Computed values

mercury gold gallium telluride (Hg$_{2}$AuGaTe$_{4}$) [I$\bar{4}$2m], (001) facet / r2SCAN+rVV10 / E$_{vac}$ − E$_{VBM}$: 4.94 eV
InCrO3 [R3c], (11-20) surface / r2SCAN meta-GGA / E$_{vac}$ − E$_{VBM}$: 5.52 eV
(010)-oriented BaMo$_{2}$(P$_{2}$O$_{7}$)$_{2}$ surface [C2/c] / r2SCAN+U / E$_{vac}$ − E$_{VBM}$: 5.08 eV
sodium beryllium oxide (Na$_{2}$BeO$_{2}$) [C2/m], (10$\bar{1}$) facet / r2SCAN meta-GGA / E$_{vac}$ − E$_{VBM}$: 4.28 eV
MgBeB4C4 [Cm], (010) surface / r2SCAN+rVV10 / E$_{vac}$ − E$_{VBM}$: 4.81 eV
cesium europium chloride (Cs$_{3}$Eu$_{2}$Cl$_{9}$) [P$\bar{3}$m1], (0001) facet / r2SCAN+rVV10 / E$_{vac}$ − E$_{VBM}$: 6.88 eV
(010)-oriented PON surface [I2$_{1}$2$_{1}$2$_{1}$] / r2SCAN meta-GGA / E$_{vac}$ − E$_{VBM}$: 8.71 eV
(001)-oriented YMnAsTe surface [Pmmn] / r2SCAN+rVV10 / E$_{vac}$ − E$_{VBM}$: 5.56 eV
(101)-oriented Rb$_{2}$SCl$_{4}$ surface [I4/mmm] / r2SCAN+rVV10 / E$_{vac}$ − E$_{VBM}$: 5.50 eV
(001)-oriented anti-K2NiF4-type Ca$_{4}$As$_{2}$O surface / r2SCAN+rVV10 / E$_{vac}$ − E$_{VBM}$: 3.60 eV
(010)-oriented SbN surface [Pca2$_{1}$] / r2SCAN meta-GGA / E$_{vac}$ − E$_{VBM}$: 4.54 eV
potassium gold selenide (KAuSe$_{2}$) [P4/mbm], (100) facet / r2SCAN+rVV10 / E$_{vac}$ − E$_{VBM}$: 5.55 eV
cesium barium iodide (Cs$_{2}$BaI$_{4}$) [R$\bar{3}$], (11$\bar{2}$0) facet / r2SCAN meta-GGA / E$_{vac}$ − E$_{VBM}$: 5.39 eV
BaMnF6 [R-3m], (11-20) surface / r2SCAN+U / E$_{vac}$ − E$_{VBM}$: 9.11 eV
(210)-oriented CuAl$_{2}$PN$_{4}$ surface [Pnma] / r2SCAN meta-GGA / E$_{vac}$ − E$_{VBM}$: 4.42 eV
copper manganese iron oxide (CuMnFeO$_{3}$) [P2$_{1}$/m], (10$\bar{1}$) facet / r2SCAN meta-GGA / E$_{vac}$ − E$_{VBM}$: 4.28 eV